First-principles data

Calculations on C11H15ClN4O2 (P-1) with r2SCAN+rVV10 yield a V/N of 8.7 A^3/atom.
Calculations on Mg<sub>2</sub>CrIr<sub>5</sub>B<sub>2</sub> (#127) with r²SCAN (remark: metallic, and in good metals electrons carry most of the heat) yield a bulk modulus divided by modulus of rigidity of 1.97, a longitudinal wave speed c<sub>L</sub> of 5.29 km/s, a v<sub>t</sub> of 2.91 km/s, an average sound velocity of 3.24 km/s, a Debye temperature of 411 K and a κ<sub>ph</sub>,min of 1.1 W/m·K.
Calculations on TiNi<sub>5</sub>Zn<sub>4</sub> (#123) with r²SCAN yield a minimum nickel–zinc bond distance d<sub>min</sub> of 2.48 angstrom and a minimum titanium–nickel bond distance d<sub>min</sub> of 2.60 angstrom.
With r²SCAN, we obtain for La<sub>2</sub>MgRuO<sub>6</sub> (#148) a G-modulus of 73.9 GPa, a modulus of elasticity of 193 GPa, a transverse contraction ratio of 0.31, a crystallographic density D<sub>x</sub> of 6.77 g/cm^3, a bulk modulus of 166 GPa and a universal anisotropy index A^U of 0.06.